Within one-shot HSE06 on r2SCAN+rVV10 orbitals and geometries, an m-Hf0.5Zr0.5O2 (110) slab in vacuum (P21/c, 8 cation layers) (layered Hf/Zr ordering, 4 adsorbed H2O per face, 38 Å² surface cell) (remark: this method missed its lab check; some molecules are loosely bound and turn easily; sensitive to the arrangement of H; the k-mesh can miss a band edge) is found to have an ionisation energy (from the bulk band edge, face with the higher vacuum level) of 7.52 eV and an ionisation energy (from the bulk band edge, face with the lower vacuum level) of 7.40 eV. Within r2SCAN+rVV10, an m-ZrO2 (110) slab in vacuum (P21/c, 8 cation layers) (H2O uptake: 1 per 39 Å² per face) (remark: not checked against measurements; sensitive to the arrangement of H; the k-mesh can miss a band edge) is found to have an ionisation energy (mean of both faces) of 6.81 eV, an electron affinity (mean of both faces) of 2.58 eV and a calculated band gap (counting any surface states) of 4.2 eV. Within one-shot HSE06 on r2SCAN+rVV10 orbitals and geometries, a free-standing (211) film of 5 cation layers cut from antipolar orthorhombic (Pbca) HfO2 (indexed on a 10.0 × 5.2 × 5.0 Å cell, at -1.5% biaxial strain, bare) (remark: this method missed its lab check; the k-mesh can miss a band edge) is found to have an ionisation energy (from the bulk band edge, mean of both faces) of 8.51 eV.